DFT results

antifluorite Li2S by r2SCAN+rVV10 -> energy required to separate the solid into free neutral atoms 3.62 eV atom⁻¹; vs lab value: cohesive energy = 250.8 kcal/mol, or 3.625 eV per atom (antifluorite)
SrTa2O6 [Pnma, #62] by DFT (r2SCAN) -> energy required to separate the solid into free neutral atoms 7.13 eV atom⁻¹